Simulation summary

compound	space group	theory	remark	magnetic moment per atom [μB/atom]
V2Au3P3	Pmmn	r2SCAN+rVV10	the magnetic order is undecided	0.1